Simulation summary

When ordered Ga0.4Al0.6P (space group C2) is calculated with rSCAN, the calculated electronic band gap is 1.9 eV.

We ran hybrid DFT (HSE06) on Ti6Al2C (space group Fm-3m) and found that its calculated electronic band gap is 0.0 eV.

When PbSnTe2 (lead tin telluride) (space group R3m) (+2.4% [1-100] uniaxial strain, lateral dimensions fixed) is calculated with WC, the calculated electronic band gap is 0.4 eV.

When CaIInO2 (space group C2/m) is calculated with PBEsol+D3(BJ), the calculated electronic band gap is 1.7 eV.

We ran hybrid DFT (HSE06) on ZnS (zinc sulfide) (space group P3m1) (biaxially strained by +2% in the (10-10) plane) and found that its calculated electronic band gap is 3.1 eV. In experiments on unstrained ZnS (phase not stated), the band gap is 3.54 eV (298 K).

When Al2As3PSb2 (space group R3m) is calculated with hybrid DFT (HSE06), the calculated electronic band gap is 0.0 eV.

When AsB4N2P (space group P3m1) is calculated with hybrid DFT (HSE06) (remark: doubtful), the calculated electronic band gap is 0.4 eV.

When B4MoSi (space group Immm) (in the unit cell of MoAlB4) is calculated with DFT (r2SCAN), the calculated electronic band gap is 0.0 eV.

We ran HSE12 on TlNbO3 (thallium niobium oxide) (space group R3m) and found that its calculated electronic band gap is 2.9 eV.

We ran hybrid DFT (HSE06) on K2O5S2 (space group P2_1/m) (under biaxial strain of -2.25% in the (001) plane, other dimensions fixed) and found that its calculated electronic band gap is 4.9 eV.

When NiGe (nickel germanide) (space group P6_3/mmc) (in the unit cell of NiSn) is calculated with DFT-LDA, the calculated electronic band gap is 0.0 eV.

We ran hybrid DFT (HSE06) on As2BGa (space group P3m1) and found that its calculated electronic band gap is 0.8 eV.

We ran LAK on Cr2IrRh (space group P4/mmm) and found that its calculated electronic band gap is 0.0 eV.

When CaLa2Te3 (calcium lanthanum telluride) (space group P-3m1) is calculated with DFT (r2SCAN), the calculated electronic band gap is 0.0 eV.

When NiGa (space group Cmcm) is calculated with DFT (PBEsol), the calculated electronic band gap is 0.0 eV.

When rock salt BrLi is calculated with HSE06@PBE, the calculated electronic band gap is 6.3 eV. As measured, it has a band gap of 7.6 eV (NaCl structure).

We ran HISS+SOC on Y3Cu2Ag intermetallic (space group P4/mmm) and found that its calculated electronic band gap is 0.0 eV.

When AlGa4InNP5 (space group Cm) is calculated with SCAN+rVV10, the calculated electronic band gap is 0.4 eV.

We ran RS-DDH on K2O4Te (space group I4/mmm) and found that its calculated electronic band gap is 4.2 eV.

We ran HISS on InGa5AlSb7 (space group R3m) and found that its calculated electronic band gap is 0.9 eV.

We ran DFT-LDA on Hf2SnNbSe8 (hafnium tin niobium selenide) (space group P3m1) and found that its calculated electronic band gap is 0.0 eV.

We ran hybrid DFT (HSE06) on Pb5Si3 (space group Amm2) and found that its calculated electronic band gap is 0.0 eV.

When MgTaCu2 intermetallic (space group P4/mmm) is calculated with HSE03, the calculated electronic band gap is 0.0 eV.

When Ca2Rh3Mg intermetallic (space group R-3m) is calculated with hybrid DFT (HSE06), the calculated electronic band gap is 0.0 eV.